First-principles data

crystal  case  method  remark  result
amorphous SiO₂ with a methylated surface, used as a model of SiOCH, having 2.8 Si-CH₃ and 1.4 OH per square nanometer  tris(dimethylamino)silane adsorbed, A = 1.45 nm² per cell  r2SCAN+rVV10  one patch of a glass that a learned potential made; the slab may have a lower form  change in the cell's dipole moment on adsorption (positive if its positive end points outward) 0.25 e Å; ZPVE contribution to the adsorption energy 0.05 eV; entropy of adsorption in the harmonic approximation at 250 °C and 1 bar -201 J/(mol K)
amorphous Al₂O₃ with 7.2 OH per 100 Å² of surface  dimethylbis(methylcyclopentadienyl)hafnium adsorbed, A = 2.22 nm² per cell  r2SCAN+rVV10  includes a surface proton's move; one patch of a glass that a learned potential made; the slab has a lower form  change in the cell's dipole moment on adsorption (positive if its positive end points outward) -0.28 e Å; ZPVE contribution to the adsorption energy 0.04 eV; entropy of adsorption in the harmonic approximation at 250 °C and 1 bar -193 J/(mol K)
Cu (111), bare  trichloro(cyclopentadienyl)hafnium adsorbed, A = 0.88 nm² per cell  r2SCAN+rVV10  -  change in the cell's dipole moment on adsorption (positive if its positive end points outward) 0.38 e Å; work function change ΔΦ on adsorption -0.77 eV; ZPVE contribution to the adsorption energy 0.00 eV; entropy of adsorption in the harmonic approximation at 250 °C and 1 bar -188 J/(mol K)
TiN(111) capped by 1 ML O in the next-layer N positions, with one in three O bearing H  Hf(NO3)4 adsorbed, A = 0.93 nm² per cell  r2SCAN+rVV10  includes a rearrangement of the surface  change in the cell's dipole moment on adsorption (positive if its positive end points outward) -0.97 e Å; work function change ΔΦ on adsorption 1.88 eV; ZPVE contribution to the adsorption energy 0.00 eV; entropy of adsorption in the harmonic approximation at 250 °C and 1 bar -238 J/(mol K)
hydroxylated monoclinic ZrO2(-111), with 4.5 bridging OH per nm²  bis(cyclopentadienyl)dihydridomolybdenum adsorbed, 1.33 nm² cell  r2SCAN+rVV10  includes a rearrangement of the surface  change in the cell's dipole moment on adsorption (positive if its positive end points outward) 0.74 e Å; ZPVE contribution to the adsorption energy 0.02 eV; entropy of adsorption in the harmonic approximation at 250 °C and 1 bar -179 J/(mol K)
amorphous Si₃N₄ with 4.3×10¹⁴ cm⁻² NH₂ and 4.3×10¹⁴ cm⁻² NH  CF3C2H4SH adsorbed, A = 1.16 nm² per cell  r2SCAN+rVV10  one patch of a glass that a learned potential made; the slab has a lower form  change in the cell's dipole moment on adsorption (positive if its positive end points outward) -0.26 e Å; ZPVE contribution to the adsorption energy 0.03 eV; entropy of adsorption in the harmonic approximation at 250 °C and 1 bar -182 J/(mol K)
amorphous TiO₂ with 4.1 OH per 100 Å² of surface  MoO2Cl2 adsorbed, A = 1.46 nm² per cell  r2SCAN+rVV10  one patch of a glass that a learned potential made  change in the cell's dipole moment on adsorption (positive if its positive end points outward) -0.37 e Å; ZPVE contribution to the adsorption energy 0.07 eV; entropy of adsorption in the harmonic approximation at 250 °C and 1 bar -201 J/(mol K)
Mo (110), bare  H2 adsorbed on a full inhibitor layer of benzaldehyde (bound by benzaldehyde → C7H5O* + ½ H2; 2.0 per nm²), A = 1.54 nm² per cell  r2SCAN+rVV10  -  change in the cell's dipole moment on adsorption (positive if its positive end points outward) 0.01 e Å; work function change ΔΦ on adsorption -0.02 eV; ZPVE contribution to the adsorption energy 0.10 eV; entropy of adsorption in the harmonic approximation at 250 °C and 1 bar -117 J/(mol K)